r²SCAN run on tetragonal Ba1 Rh2 Sb1 Sn1 [P4/nmm, #129] finished: formation energy from the elements = -0.72 eV/atom
r²SCAN run on monoclinic Fe3 Ge2 Y1 [C2/m, #12] finished: formation energy from the elements = -0.38 eV/atom